Calculated properties

Ta3Al2C (tantalum aluminum carbide) (space group P4_132), substitutional Pb on the Al site (Pb_{Al}), substitution level 1/8 / MACE-MPA-0 (machine-learned potential) / energy of substitution: 2.18 eV
Hf3Cu2Zn3 (space group P-62m), Cd substituting for Cu, 1 in 6 / MACE-MPA-0 (machine-learned potential) (remark: doubtful: it relaxed to a cell whose proportions differ from the given one's by over 8%) / energy of substitution: 1.15 eV
HfZrNb2Sn2 intermetallic (space group I4mm), substitutional Al on the Sn site (Al_{Sn}) (next to 4 Hf, 4 Nb and 1 Zr), substitution level 1/10 / HSE06 / energy of substitution: 0.34 eV
Sn4Ge4S3Se5 (space group Pm), substitutional Te on the S site (Te_{S}) (site 2 of 3), substitution level 1/6 / TM (remark: doubtful: it includes the strain energy of another functional's geometry) / energy of substitution: 0.54 eV
MgPd3O6 (space group Cmmm), Cu substituting for Pd (6-fold site), 1 in 12 / r2SCAN / energy of substitution: 0.67 eV
CuInCrS4 (space group Imma), Fe substituting for Cu, 1 in 4 / HSE06 / energy of substitution: -1.76 eV
Ag2ZnSiO4 (space group Pc), substitutional Hg on the Zn site (Hg_{Zn}), substitution level 1/4 / r2SCAN / energy of substitution: 3.14 eV
Sn2GeSi2 (space group P1), As substituting for Si (site 2 of 4), 1 in 12 / SevenNet-l3i5+D3(BJ) (machine-learned potential) / energy of substitution: 0.25 eV